First-principles data

## interstitial O atom at the asymmetrical (3 4̄ 0)/(2 1̄1 10) boundary of a Σ75 (52.2°) bicrystal of CsCl-type NiAl, site ranked 2 of 141 from the most stable by a learned potential, 0.81 solute atoms per nm²
PBEsol results
remark: not checked against measurements; counted from an added atom in the bulk, though it's lower there on a host's site; may depend on the cell's size
segregation energy from an interstitial site in bulk NiAl (negative if bound): -1.79 eV